{"compound": "lithium(100) (Im-3m)/Zr2Se(110) (Pnnm) junction, fit 3", "method": "r2SCAN+rVV10", "work per unit area to separate the interface into two free surfaces [J/m2]": 1.50, "shortest distance across the interface [angstrom]": 2.46, "contact potential Vc [eV]": -0.490}
{"compound": "TaW2B6", "space_group": "R-3m", "system": "(01-15) surface", "method": "DFT (r2SCAN)", "E_surf [J/m2]": 2.36}
{"compound": "cadmium bromide (0001) (P63mc) [4H polytype]/lanthanum oxyselenide (0001) (P-3m1) junction, fit 2", "method": "r2SCAN+rVV10", "work per unit area to separate the interface into two free surfaces [J/m2]": 0.250, "shortest distance across the interface [angstrom]": 3.14, "interfacial dipole [eV]": -0.0343}
{"compound": "W(110) on LaAlO3(10−10) (rhombohedral perovskite structure)", "method": "r2SCAN+rVV10 with HSE06 band edges", "Schottky barrier Φn [eV]": 1.49}
{"compound": "indium arsenide (100) (F-43m)/Cu2ZnGeTe4(001) (I-4)", "method": "r2SCAN+rVV10 with HSE06 band edges", "valence band step from Cu2ZnGeTe4 to InAs [eV]": -0.311, "conduction band step from Cu2ZnGeTe4 to InAs [eV]": -0.410}
{"compound": "potassium chloride (110) (Fm-3m)/RbYS2(10-14) (R-3m)", "method": "r2SCAN+rVV10 with HSE06 band edges", "valence band step from RbYS2 to KCl [eV]": -2.14, "conduction band step from RbYS2 to KCl [eV]": 1.23}
{"compound": "lead telluride (111) (Fm-3m)/lanthanum oxysulfide (0001) (P-3m1)", "method": "r2SCAN+rVV10 with HSE06 band edges", "valence band step from La2O2S to PbTe [eV]": 1.77, "conduction band step from La2O2S to PbTe [eV]": -1.93}
{"compound": "Cmcm ZrGe2(010) on Fm-3m MgO(100)", "method": "r2SCAN+rVV10", "remark": "this method failed a lab check: work of separation", "work per unit area to separate the interface into two free surfaces [J/m2]": 0.791}